Computed values

vacant O site in amorphous Ga–Zn oxide (Ga:Zn = 1:5) by DD-PBE0 (remark: a learned potential made the glass; not checked against measurements) -> standard deviation across sites of the minimum activation energy for a single vacancy jump, in the +2 charge state 0.37 eV
interstitial H in amorphous Al-Sn-Zn oxide (Al:Sn:Zn = 1:2:4) by HSE06 (relaxed in HSE06) (remark: a learned potential made the glass; not checked against measurements; a larger cell would probably lower r2SCAN's barrier at some sites) -> σ over sites of the lowest single-hop barrier for metal-bonded H to hydroxyl, charge -1 0.36 eV
vacant O site in amorphous Sn–Zn oxide (Sn:Zn = 1:2) by r2SCAN (remark: a learned potential made the glass; not checked against measurements) -> standard deviation across sites of the minimum activation energy for a single vacancy jump, in the +2 charge state 0.32 eV
O_i defect in amorphous Ga-Zn oxide, cation ratio Ga:Zn = 2:1 by DD-PBE0 (remark: a learned potential made the glass; not checked against measurements; it may sooner change its charge at most sites; a lower hop is often missed) -> standard deviation over sites of the lowest single-hop barrier (charge 0, the O-O bond passes to another pair of O) 0.24 eV